- bare Ru(0001), C atom (bonded to 2 H and 2 C) of intact adsorbed EtCOOH, coverage 0.99 per nm²: r²SCAN on r²SCAN+rVV10 geometries (remark: the hole is probably overscreened in this small cell; a charge-transfer final state, so the main line may lie higher) Bader charge of C with the core hole (hole charge included) -1.06 e, number of electrons gained by the adsorbate on core-hole formation from Bader analysis, which overestimates the charge transfer 0.48
- β-Si$_3$N$_4$, Ti–H defect pair (Ti$_{\mathrm{Si}}$–H$_{\mathrm{i}}$), charge -2, Cs symmetry, local vibrational mode: the highest of 7: RPBE at r²SCAN's lattice harmonic vibrational frequency (84-site supercell, single k-point) 1731 cm⁻¹
- a-InGaZnO (In:Ga:Zn = 1:2:1), O atom (bonded to 2 In and 2 Ga; 3.45 Å from the defect) at an O vacancy holding one H (charge -1; as H on metal; the missing O was bonded to 1 In, 2 Ga and 1 Zn; nearest metals Ga at 1.8 Å, In at 2.0 Å, In at 2.2 Å, Zn at 2.5 Å and In at 3.2 Å): LAK on r²SCAN geometries (remark: such values missed their lab check; a learned potential made the glass; the structure isn't a minimum in HSE06; metals trap two of the electrons, and in HSE06 such forms are almost never as stable as charge +1) nuclear quadrupole coupling constant C_Q of ¹⁷O 3.37 MHz
- gas-phase reaction Au(C$_2$H$_4$)⁺ → Au + C$_2$H$_4$⁺: ωB97M-V//ωB97X-D3(BJ) (remark: not checked against measurements) energy change on dissociation at 0 K 4.03 eV
- gas-phase dissociative electron attachment e⁻ + Fe(CO)3(NMe3) → Fe(CO)2(NMe3)⁻ + CO: ωB97M-V//ωB97X-D3(BJ) (remark: not checked against measurements; the double hybrid and the other functionals disagree; a ground state's spin is unsure; spin-contaminated) thermodynamic threshold energy at 0 K 1.45 eV
- H-loss step CH$_3$O* → HCHO* + H* on the ScSi(010) slab (Sc/Si-terminated, bulk cell edges c < a < b): harmonic transition-state theory on rev-vdW-DF2 (remark: this method missed its lab check on barriers) log10(k$_f$/s⁻¹) at 200 °C 1.1, log10(k$_f$/s⁻¹) at 300 °C 3.0, log10(k$_f$/s⁻¹) at 400 °C 4.4, base-10 logarithm of the per-site reverse rate constant in s⁻¹ at 300 °C and unit coverages 6.7
- the gas-phase abstraction Pt(MeCp)(CH3)3 + OH → Pt(MeCp)(CH2)(CH3)2 + H2O: ωB97X-D3(BJ) internuclear separation of the reacting C–H bond in the first reactant 1.10 Å, C-H Mayer BO (reacting bond, reactant 1) 0.96, Hirshfeld atomic charge on platinum in reactant 1 0.49 e, Hirshfeld (stockholder) charge on the carbon atom at the site of reaction in the first reactant -0.22 e
- amorphous In-Ga mixed oxide with a molar In-to-Ga ratio of 1:5, H atom (neighbours Ga at 1.61 Å (which has 4 O), Ga at 2.03 Å (5 O); nearest O at 2.56 and 2.56 Å) at an O vacancy holding one H (charge -1; as H on metal; the missing O was bonded to 3 Ga; nearest metals Ga at 1.9 Å, Ga at 2.0 Å, Ga at 2.6 Å, Ga at 3.2 Å and Ga at 3.4 Å): LAK on r²SCAN geometries (remark: such values missed their lab check, which had only other elements; a learned potential made the glass; metals trap two of the electrons, and in HSE06 such forms are almost never as stable as charge +1) C_Q(²H) 0.084 MHz, quadrupolar asymmetry 0.08
- the aqueous cleavage of the Si-N bond of Si(NH2)F2-N(SiH3)2 (a cluster model of silicon nitride) by acid hydrolysis with H3O⁺, 3 further explicit waters, etchant at 1 mol/L, associative path: B3LYP-D4/C-PCM (remark: this method missed its lab check; ωB97M-V's Si-N barriers are far below those from measured etch rates) free-energy increase ΔG at 25 °C between the two states identified by ωB97M-V as setting the barrier 40.1 kJ mol⁻¹
- polar Pca2₁ phase of ZrO$_2$ with 3.12 cat.% Sr and compensating vacancies on 1.56% of O sites, (111) growth plane, +3% biaxial strain, disorder represented by a single quasi-random Zr$_{31}$SrO$_{63}$ supercell: r²SCAN+rVV10 ECN of Sr 6.3, average bond distance of Sr to its bonded neighbors 2.462 Å, ECN of Zr 6.3, average bond distance of Zr to its bonded neighbors 2.148 Å, ECN of O 3.2, average bond distance of O to its bonded neighbors 2.152 Å
- gaseous Fe(C6H6)(dmbd), dmbd: 2,3-dimethylbutadiene: PBE0-D3(BJ) molecular dipole moment 1.67 D, orbital energy of the HOMO -5.27 eV, theoretical E$_{gap}$ (HOMO-LUMO) 5.00 eV, zero-point energy (ZPE) 649.5 kJ mol⁻¹, S⦵(298 K) 446 J/(mol K), strongest IR band position (harmonic) 3039 cm⁻¹
- gas-phase reaction Ge(OMe)2 → GeH(OMe) + HCHO: transition-state theory on ωB97M(2)//PBE0-D3(BJ) (remark: not checked against measurements; the saddle lies below the separated products) log10 k∞ (s⁻¹) at 200 °C -6.0, log10 k∞ (s⁻¹) at 300 °C -2.6, log10 k∞ (s⁻¹) at 400 °C -0.2
- amorphous In-Ga mixed oxide with a molar In-to-Ga ratio of 1:2, O atom (bonded to 1 In and 3 Ga; to 1 In and 2 Ga without the defect; 3.59 Å from the defect) at an O vacancy holding one H (charge -1; as H on metal; the missing O was bonded to 2 In and 2 Ga; nearest metals Ga at 1.9 Å, Ga at 2.4 Å, In at 2.5 Å, In at 2.6 Å and In at 2.7 Å): DFT (r2SCAN) (remark: not checked against measurements; a learned potential made the glass; metals trap two of the electrons, and in HSE06 such forms are almost never as stable as charge +1; without the cell's charged background, about 0.2 eV higher per unit of positive charge; with the core hole its sign may differ) initial-state O 1s core-level binding energy shift relative to the O average in the defect-free film -0.31 eV, defect-induced initial-state shift in the O 1s binding energy of the same atom -0.06 eV
- gas-phase reaction Ti(nPr)4 → TiH(nPr)3 + propene: PBE0-D3(BJ) (remark: not checked against measurements) enthalpy of reaction at 298 K 132.9 kJ mol⁻¹, reaction entropy at 298 K and 1 bar 168 J/(mol K)
- isolated neutral Ne–Lu atom pair, lowest-energy state found, separate α and β spatial orbitals: scalar-relativistic r²SCAN expectation value of S² at a separation of 1.2 Å 0.76, expectation value of S² at a separation of 1.3 Å 0.76, expectation value of S² at a separation of 1.4 Å 0.77, expectation value of S² at a separation of 1.5 Å 0.77, expectation value of S² at a separation of 1.6 Å 0.78, expectation value of S² at a separation of 1.8 Å 0.80
- amorphous Ga-Zn oxide (Ga:Zn = 2:1), O atom (bonded to 3 Ga at 1.78 to 1.93 Å), defect-free, quenched sample 1: r²SCAN with semicore states (remark: such values missed their lab check; a learned potential made the glass) nuclear quadrupole coupling constant C_Q of ¹⁷O 5.33 MHz
- gas-phase reaction FeCpEt(CO)2 → FeEt(CO)2 + Cp: a collision-limit estimate on CCSD(T)//PBE0-D3(BJ) (remark: not checked against measurements; a large T1 diagnostic) log₁₀ of the upper-bound high-pressure-limit rate coefficient in s⁻¹ at 200 °C -20.0, log₁₀ of the upper-bound high-pressure-limit rate coefficient in s⁻¹ at 300 °C -12.9, log₁₀ of the upper-bound high-pressure-limit rate coefficient in s⁻¹ at 400 °C -7.9
- the aqueous reaction CH3C(O)OOH + GeHF(SiH3)2 → CH3COOH + GeF(OH)(SiH3)2, undissociated molecules at 1 mol/L in pure water, no explicit solvent: DLPNO-CCSD(T)/CBS//B3LYP-D4 plus ωB97M-V/SMD solvation (remark: checked against only a few measurements) free-energy change ΔG from reactants to products at 25 °C -382.8 kJ mol⁻¹
- hexagonal SiC (space group P6$_3$mc, hexagonal), SSSF (4,2) on (0001), 6H stacking, Zhdanov sequence taken in the direction of the Si face, biaxially stretched by 2% in the plane, periodic fault separation of 45 Å: DFT (r2SCAN) (remark: not checked against measurements; a shift away from the gap comes only from the repetition) theoretical bandgap narrowing 0.215 eV, ΔE$_{VBM}$ (E$_{VBM}$ minus that of the perfect crystal) -0.008 eV, E$_{CBM}$ − E$_{CBM}$(perfect crystal) -0.222 eV
- an isolated pair of neutral I and Pt atoms, lowest electronic state found: scalar-relativistic r²SCAN energy spacing of the two most stable electronic configurations identified at an interatomic distance of 1.2 Å 0.94 eV, energy spacing of the two most stable electronic configurations identified at an interatomic distance of 1.3 Å 0.81 eV, energy spacing of the two most stable electronic configurations identified at an interatomic distance of 2.2 Å 0.55 eV
- cubic W (space group Im$\bar{3}$m, cubic), substitutional Cr: r²SCAN + defect scattering theory (remark: spin-orbit coupling would change it) Δρ$_0$/c in the dilute limit 0.346 μΩ cm per at.%
- the gas-phase dissociative electron attachment e⁻ + Ta(NtBu)(NEtMe)3 → Ta(NtBu)(NEtMe)2⁻ + NEtMe: PBE0-D3(BJ)//ωB97X-D3(BJ) (remark: not checked against measurements) thermodynamic threshold energy at 0 K 3.45 eV
- α-cristobalite SiO2(101) with 2.4 OSiMe3 and 2.4 OH per nm², O atom (in a molecule with no bond to the surface; bonded to C; accepting an H bond from O) of intact adsorbed HCOOH, coverage 0.61 per nm²: HSE06 ΔSCF on r²SCAN+rVV10 geometries (remark: not checked against measurements; one of several forms of this termination; at best metastable, as a reacted form is lower) O 1s core-level shift with respect to C-bound O in gaseous HCOOH -1.40 eV
- the gas-phase dissociative electron attachment e⁻ + GaH2(OEt) → GaH2 + OEt⁻: B2GP-PLYP-D3(BJ)//ωB97X-D3(BJ) (remark: not checked against measurements) thermodynamic threshold energy at 0 K 2.48 eV